Simulation summary

At the DFT-PBEsol level, Ba4PIBr4 (Cm) shows a compression modulus of 16 GPa.

At the DFT-HSE06 level, HfRhCuSn (F-43m) shows a compression modulus of 166 GPa.